Ca<sub>2</sub>Zn<sub>3</sub> (space group P-3m1, no. 164) | HSEsol+SOC | electronic DOS in a window of about ±0.2 eV centered on the Fermi energy: 0.466 states/eV per atom
K<sub>2</sub>O<sub>4</sub>Te (space group I4/mmm, no. 139) | SevenNet-l3i5 (machine-learned potential) | lowest ω<sub>opt</sub>(Γ) (< 0 if imaginary): 124.4 1/cm
MoNbPd (space group P4/nmm, no. 129), +2% isotropic strain within the (001) plane | HSE06 | lowest ω<sub>opt</sub>(Γ) (< 0 if imaginary): 101.5 1/cm
AgBO<sub>2</sub> (space group I-42d, no. 122) | r²SCANh | computed direct band gap: 2.994 eV
GeTi<sub>3</sub> (space group Cmcm, no. 63) | HSE06 | electronic DOS in a window of about ±0.2 eV centered on the Fermi energy: 0.428 states/eV per atom
Cl<sub>5</sub>Cs<sub>2</sub>GeI (space group I4mm, no. 107) | PET-OMAD-S (machine-learned potential) | heat of formation: -1.39 eV/atom
BaHfAs2 (space group R-3m) | SCAN (remark: doubtful: it includes the strain energy of another functional's geometry) | heat of formation: -1.19 eV/atom
BeMg<sub>3</sub>Te<sub>4</sub> (space group Cm, no. 8), uniaxial strain ∥ [010]: -1.5% | PBEsol | computed band gap: 2.17 eV
BHfSTi (space group P-3m1, no. 164) | MACE-MPA-0 (machine-learned potential) | heat of formation: -1.13 eV/atom
InLaSe<sub>2</sub> (space group R3m, no. 160) | r²SCAN | lowest ω<sub>opt</sub>(Γ) (< 0 if imaginary): 37.43 1/cm
Al<sub>2</sub>As<sub>2</sub>BiIn (space group Pm, no. 6) | rSCAN (remark: doubtful: it includes the strain energy of another functional's geometry) | heat of formation: -0.31 eV/atom
Cu2GaAlOSe3 (space group P1) | r²SCAN | crystal density: 5.321 g/cm3 | mean nearest-neighbour distance: 2.127 angstrom | unit-cell parameter a: 5.302 angstrom | b lattice parameter: 5.410 angstrom | cell parameter along the c axis: 6.380 angstrom | average Ga-site bond length (first coordination sphere): 1.913 angstrom
InLa<sub>3</sub>O (space group P4/mmm, no. 123) | HSE06 | heat of formation: -1.35 eV/atom
LiYPdGe (space group F-43m) | r²SCAN | m<sub>e</sub>*: 0.37 m0
ordered Mg<sub>0.5</sub>Cd<sub>0.5</sub>S (space group P3m1, no. 156) | RS-DDH | computed band gap: 3.36 eV
Ca<sub>2</sub>MgS<sub>3</sub> (space group P-3m1, no. 164) | PBEsol | m<sub>e</sub>*: 0.42 m0
ordered Sn<sub>0.5</sub>Ge<sub>0.5</sub>O<sub>2</sub> (space group P2<sub>1</sub>2<sub>1</sub>2, no. 18) | PBEsol | lowest ω<sub>opt</sub>(Γ) (< 0 if imaginary): 151.0 1/cm | κ<sub>l</sub>,avg (300 K): 14.31 W m-1 K-1 | κ<sub>l</sub>,avg (300 K, no isotope scattering): 14.61 W m-1 K-1
CrB-type VB (space group Cmcm) | HSE06 | computed band gap: 0.00 eV; vs experimental value: band gap = 0 eV (metallic, no gap)
AgGe<sub>2</sub>NaPt (space group I-4m2, no. 119) | HSE06 | electronic DOS in a window of about ±0.2 eV centered on the Fermi energy: 0.295 states/eV per atom | Hill shear modulus: 6.26 GPa | E<sub>VRH</sub>: 18.26 GPa | polycrystalline Poisson's ratio ν (Hill average): 0.458 | longitudinal wave speed c<sub>L</sub> in a polycrystal: 3.190 km/s | v<sub>t</sub> (polycrystal): 0.886 km/s
ordered InAs<sub>0.8</sub>Sb<sub>0.2</sub> (space group R3m, no. 160), 1 GPa | r²SCAN+D4+SOC | computed band gap: 0.00 eV
AgCsF<sub>6</sub>Pb (space group P312, no. 149) | BEEF-vdW | heat of formation: -2.12 eV/atom
AlAs<sub>2</sub>Ga<sub>3</sub>N<sub>2</sub> (space group R3m, no. 160), cell parameters taken from Ga<sub>3</sub>AlN<sub>2</sub>P<sub>2</sub> | PBEsol | electronic DOS in a window of about ±0.2 eV centered on the Fermi energy: 0.136 states/eV per atom
FNO (space group P2<sub>1</sub>2<sub>1</sub>2<sub>1</sub>, no. 19), 3 GPa | HSE06+D3(BJ) (remark: doubtful: the cells may differ in a second way, such as a distortion that only some of them made, so their differences needn't come from the stated change) | computed direct band gap: 4.378 eV
B<sub>4</sub>Mo<sub>3</sub> (space group Immm, no. 71) | r²SCAN | crystal density: 8.179 g/cm3 | mean nearest-neighbour distance: 2.026 angstrom | unit-cell parameter a: 3.072 angstrom | b lattice parameter: 3.149 angstrom | cell parameter along the c axis: 13.90 angstrom | average Mo-site bond length (first coordination sphere): 2.360 angstrom
MgBe5S2Te4 (space group P3m1), +1.5% uniaxial strain along [0001] | HSE06 | lowest ω<sub>opt</sub>(Γ) (< 0 if imaginary): 33.77 1/cm
C<sub>4</sub>Hf<sub>2</sub>TaW (space group Cmmm, no. 65) | PET-OMat-S (machine-learned potential) (remark: without LO-TO splitting) | maximum zone-center phonon frequency (no LO-TO splitting): 719 1/cm
hexagonal-diamond Ge, +4.5% shear, axes [0001] and [11-20] | B1WC (remark: doubtful: the run may have ended in a false, metastable or unconverged electronic or spin state) | computed band gap: 0.17 eV
In3Ga2N4As (space group R3m), +2.25% uniaxial strain along [0001], other dimensions held | r²SCAN+SOC | electronic DOS in a window of about ±0.2 eV centered on the Fermi energy: 0.052 states/eV per atom | E<sub>strain</sub>: 5.713 meV atom⁻¹ | uniaxial stress σ (positive in tension): 5.113 GPa
As₂OSSe (space group P1), -1.6% biaxial strain parallel to (010) | rVV10 | lowest ω<sub>opt</sub>(Γ) (< 0 if imaginary): 46.43 1/cm
HgTe<sub>3</sub>Zn<sub>2</sub> (space group P3m1, no. 156), +2.4% shear, axes [1-100] and [11-20] | PBEsol (remark: without LO-TO splitting) | maximum zone-center phonon frequency (no LO-TO splitting): 185 1/cm
LaPtNiSi (space group R3m) | PBEsol | stiffness matrix element C13: 77.84 GPa | stiffness matrix element C33: 164.7 GPa | stiffness matrix element C44: 16.11 GPa | ħω_p (directional average): 4.952 eV | ω<sub>p</sub> (basal plane): 5.616 eV | c-axis Drude plasma frequency: 3.239 eV
Cu3Au-type MgPt<sub>3</sub> | r²SCAN | computed band gap: 0.00 eV